We ran HSE06+D3 on a sheet of HfPtS3Se (space group Pm) (2 layers) and found that its computed minimum direct band gap is 1.818 eV and its hole eff. mass (directional harmonic avg.) is 0.583 m0. We ran TASK on Ge3Si13 (space group C2) and found that its computed widest DOS gap near the Fermi level E$_F$ is 0.827 eV and its computed ε(lowest unoccupied) − ε(highest occupied) is 0.827 eV. We ran PBEsol on Ba substituting for La (6-fold site) in La4Ti3O12 (space group R-3) (1 in 12) and found that its ΔE$_{sub}$ is 3.92 eV. When monoclinic Zr$_6$SiGe$_5$ (space group C2, monoclinic) is calculated with TPSS, the electronic density of states near the Fermi level (within about 0.4 eV) is 0.370 states/eV per atom. We ran WC on a Ti-on-Al substitution (TiAl) in rhombohedral InAlO$_2$ (indium aluminum oxide) (space group R$\bar{3}$m, rhombohedral) (1 in every 7 substituted) (remark: doubtful: it includes the strain energy of another functional's geometry) and found that its ΔE$_{sub}$ is -0.26 eV. We ran PET-MAD-S 1.6 (machine-learned potential) on PdAu4In (space group C2/m) and found that its G$_{Hill}$ is 21.72 GPa, its Young's modulus E in the Hill approximation is 61.32 GPa, its Poisson's ratio (Hill) is 0.412, its polycrystalline P-wave velocity is 3.033 km/s, its v$_t$ (polycrystal) is 1.174 km/s and its elastic Debye temperature θ$_D$ is 152.0 K. We ran vdW-DF on a neutral vacant Ir site (VIr) (next to 6 Al and 5 Cu) in trigonal Ir$_2$Cu$_3$Al$_3$ intermetallic (space group P3m1, trigonal) (32-atom simulation cell) and found that its electronic density of states near the Fermi level (within about 0.4 eV) is 0.358 states/eV per atom. When the (100) surface of tetragonal CuSn$_4$ intermetallic (space group P4/nbm, tetragonal) (film thickness 12.6 Å) is calculated with LDA (remark: doubtful: this method may have relaxed the cell to another structure than the given one), the work function Φ is 4.41 eV. We ran rev-vdW-DF2 on the (110) surface of tetragonal Ba$_2$MgAu intermetallic (space group P4/mmm, tetragonal) (film thickness 8.5 Å) and found that its electronic density of states near the Fermi level (within about 0.2 eV) is 1.172 states/eV per atom. We ran HSE06 on a Fe-on-Co substitution (FeCo) (site 1 of 4) in monoclinic Co$_4$Si$_5$ (cobalt silicide) (space group P2$_1$/m, monoclinic) (1 in every 16 substituted) and found that its electronic density of states near the Fermi level (within about 0.4 eV) is 0.150 states/eV per atom. When a 2D form of monoclinic TaWS$_3$Te (space group Cm, monoclinic) (2 ML) is calculated with r2SCAN+rVV10, the electronic density of states near the Fermi level (within about 0.2 eV) is 0.498 states/eV per atom. When the (010) surface of orthorhombic LaPdGaAl$_2$ intermetallic (space group Imm2, orthorhombic) (film thickness 8.7 Å) is calculated with HSE12s+SOC (remark: doubtful: it includes the strain energy of another functional's geometry), the surface formation energy is 1.27 J/m2. When hexagonal Y$_5$Ge$_3$ (yttrium germanide) (space group P6$_3$/mcm, hexagonal) is calculated with MS-B86bl, the electronic density of states near the Fermi level (within about 0.4 eV) is 0.566 states/eV per atom. When tetragonal PdPtGe (palladium platinum germanide) (space group P4/nmm, tetragonal) is calculated with AM05, the electronic density of states near the Fermi level (within about 0.4 eV) is 0.200 states/eV per atom. When a neutral Sn-on-Hf antisite (13-fold site) in Hf6RhSn2 (space group P-62m) (27-atom cell) is calculated with PBEsol, the electronic density of states near the Fermi level (within about 0.4 eV) is 0.766 states/eV per atom. We ran r2SCAN+SOC on Hf3Zr2C2N3 (space group C2/m) and found that its electronic density of states near the Fermi level (within about 0.4 eV) is 0.215 states/eV per atom. We ran r2SCAN on the (001) surface of tetragonal Pd$_8$Al intermetallic (space group I4/mmm, tetragonal) (film thickness 5.8 Å) and found that its work function Φ is 4.91 eV. We ran PBEsol on the (100) surface of LaAuZn2In (space group I-4m2) (8.7 Å film) (remark: doubtful) and found that its electronic density of states near the Fermi level (within about 0.2 eV) is 0.508 states/eV per atom. When the (110) surface of tetragonal Zn$_3$Al intermetallic (space group P4/mmm, tetragonal) (film thickness 9.8 Å) is calculated with PBEsol, the surface formation energy is 1.12 J/m2. We ran PBEsol on the (110) surface of Fr4HfTe4 (space group I-42m) (10.9 Å film) and found that its E$_{vac}$ − E$_{VBM}$ is 4.01 eV. When a Br-on-S substitution (BrS) (3-fold site) in trigonal Bi$_4$As$_2$S$_3$ (space group P$\bar{3}$m1, trigonal) (1 in every 12 substituted) is calculated with LDA (remark: doubtful: it includes the strain energy of another functional's geometry), the ΔE$_{sub}$ is -0.37 eV. When trigonal Pd$_2$Ga$_2$Al intermetallic (space group P$\bar{3}$m1, trigonal) is calculated with HSE06 (remark: doubtful: it includes the strain energy of another functional's geometry), the formation energy from the elements is -0.77 eV atom⁻¹. When the (001) surface of Mg2GeO4 (space group Fddd) (5.4 Å film) is calculated with vdW-DF2, the EA is 4.24 eV. When a sheet of BaSeS (space group Cmcm) (2 layers) is calculated with HSEsol, the computed minimum direct band gap is 2.121 eV.